the first intermediate in the aqueous cleavage of the Si-O bond of SiF3-OSiH3 (a cluster model of SiO2) by HF2⁻, 4 further explicit waters, etchant at 1 mol/L, associative path; at this point: adduct
functional: ωB97M-V/SMD//B3LYP-D4
Si–O(leaving group) Wiberg bond index: 0.70
charge of the central Si in Knizia's intrinsic atomic orbital scheme: 2.05 e
partial charge on the leaving oxygen from intrinsic atomic orbital analysis: -1.03 e